Computed values

Within SCAN, InGaAlSbAs2 (C2) (remark: doubtful: it includes the strain energy of another functional's geometry) is found to have a mixing enthalpy with respect to Imm2 InGaAlSb3 and Imm2 InGaAlAs3 of 13.54 meV per atom.